DFT results

Q: What does ωB97M-V//ωB97X-D3(BJ) give for gaseous CrS3 (name: chromium trisulfide) (remark: spin-contaminated)?
A: The cation relaxation energy (E$_{rearranged}$ − E$_{neutral}$ geometry) is -2.23 eV.

Q: What does HSE06 ΔSCF on r2SCAN+rVV10 geometries give for a Cl atom (bonded to B, and to Al of the surface; Cl-B 1.88 Å, Cl-surface Al 2.59 Å) of intact adsorbed BCl3 on F-terminated amorphous Al$_2$O$_3$ (7.2 F nm⁻²) (coverage 0.90 per nm²) (remark: its lab check passed, but had no case like this; one small patch, and a learned potential made the glass; the surface is metastable, as it has a lower form; partly dissociated, with a bond stretched by over 18%; at best metastable, as a reacted form is lower; a bond of the surface opens)?
A: The Cl 2p3/2 binding energy (referenced to the vacuum level of the adsorbate-free surface, calibrated to one measured line) is 206.07 eV.